DFT results

Within DFT (r2SCAN), hexagonal Si$_{6}$N$_{7}$ (P6/m) is found to have a rigidity modulus of 82 GPa and an E-modulus of 211 GPa. Within DFT (r2SCAN), monoclinic Ba$_{3}$Ta$_{3}$O$_{10}$ (C2/m) is found to have a rigidity modulus of 70 GPa and an E-modulus of 178 GPa. Within DFT (r2SCAN), CrB-type YCo (Cmcm) is found to have a rigidity modulus of 31 GPa and an E-modulus of 80 GPa. trigonal CuReO$_{4}$ (copper(I) perrhenate) (P3$_{1}$21) was studied in DFT (r2SCAN), where its rigidity modulus equals 5 GPa and its E-modulus equals 12 GPa.